{"formula": "In2CN2O2", "sg": "#194", "xc": "SCAN", "energy of formation [eV per atom]": -0.9}
{"formula": "Co3NiGa2", "sg": "P-3m1", "case": "on the lattice of Rh3NiGa2", "xc": "PBEsol", "net moment [μB per atom]": 0.5}
{"formula": "PtTl2F6", "sg": "#164", "xc": "PBEsol", "lowest optical phonon at the zone centre (negative if imaginary) [cm⁻¹]": 34.51}
{"formula": "LaHAt2", "sg": "#160", "xc": "rev-vdW-DF2", "elastic constant C33 [GPa]": 30.13, "elastic constant C44 [GPa]": 6.95, "Poisson's ratio (Hill average)": 0.246}
{"formula": "GaPdMn2N", "sg": "#123", "xc": "PET-OMat-S (machine-learned potential)", "remark": "not the ground state; without LO-TO splitting", "top optical phonon [cm⁻¹]": 646}
{"formula": "TiSOCl6", "sg": "#2", "case": "-1% biaxial strain in the (001) plane", "xc": "SOGGA11", "remark": "doubtful", "mean electron mass [electron masses]": 3.42}
{"formula": "VHfNbS6", "sg": "#146", "xc": "PBEsol+DMFT", "largest lasting moment of a d shell in the paramagnet [μB]": 1.378, "largest instantaneous moment of a d shell [μB]": 2.112, "mass enhancement of the quasiparticles": 2.201}
{"formula": "TiSnTe4", "sg": "#36", "xc": "rev-vdW-DF2", "volume [Å³ per atom]": 30}